| Formula | System | Functional | Remark | Centroid of the Hf d resonance in the conduction band with respect to the VBM [eV] | Lowest energy of the hafnium d level in the conduction band, referenced to the top of the valence band [eV] | Maximum energy of the Hf d band within the conduction band (VBM = 0) [eV] | Proportion of states occupied in the conduction-band Hf d level [%] | Dopant (Hf) contribution to the Hf d level within the conduction band (CB) [%] |
|---|---|---|---|---|---|---|---|---|
| Hf-doped SnO$_2$ (P42/mnm, 4.17% of Sn sites substituted, 1.1×10²¹ cm⁻³) | periodic array of neutral dopants, at the undoped r2SCAN lattice, no spin-orbit coupling | HSE06 on r²SCAN geometries | not checked against measurements | 6.04 | 6.03 | 6.06 | 0.0 | 34 |